| Compound | Symmetry | System | Method | Remark | Result |
|---|---|---|---|---|---|
| S1 Sb2 Se1 Te1 | R3m | (0001) plane strained biaxially by -2.25%, remaining dimensions unchanged | PET-MAD-S 1.6+D3(BJ) (machine-learned potential) | without LO-TO splitting | highest Γ-point phonon frequency 216 cm-1 |
| Fe4 Ni3 Pt1 | C2/m | +1% isotropic strain within the (001) plane | EAM (force field) | - | average volume per atom 11 Å^3/atom |
| Al3 N7 Sc4 | R-3m | - | r2SCAN | - | harmonic average of the effective mass of holes over crystal directions 0.452 mₑ |
| Al1 Ga2 In1 S6 | R3 | +3% uniaxial strain parallel to [11-20] | LDA | - | harmonic average of the effective mass of holes over crystal directions 0.582 mₑ; elastic strain energy 5.515 meV/atom; uniaxial stress (+ tensile, − compressive) 3.280 GPa |